First-principles data

Calculations on a (10$\bar{1}$1)-oriented S$_3$SbSc$_4$ surface (space group P6$_3$/mmc) with r²SCAN+rVV10 yield a γ$_{surf}$ of 1.15 J m-2.
With r2SCAN, we obtain for the (111) surface of Nb4NiSi (space group P4/mcc) (no spin) a γ$_{surf}$ of 2.63 J m-2.
Calculations on the (010) surface of BaY2MgO5 (space group Pnma) with r2SCAN yield a γ$_{surf}$ of 1.32 J m-2.
Calculations on the (01-11) surface of In2MoO6 (space group P321) with r²SCAN+rVV10 yield a γ$_{surf}$ of 1.20 J m-2.
Calculations on a (102)-oriented As$_3$Ca$_3$Ga surface (space group Pnma) with r2SCAN yield a γ$_{surf}$ of 0.75 J m-2.
With r²SCAN+rVV10, we obtain for a (210)-oriented BaO$_4$S surface (space group Pnma) a γ$_{surf}$ of 0.54 J m-2.
With r²SCAN+rVV10, we obtain for the (11-21) surface of HP-Bi2O3 (space group P31c) a γ$_{surf}$ of 0.69 J m-2.
With r²SCAN+rVV10, we obtain for a (010)-oriented O$_4$WZn surface (space group P2/c) a γ$_{surf}$ of 0.68 J m-2.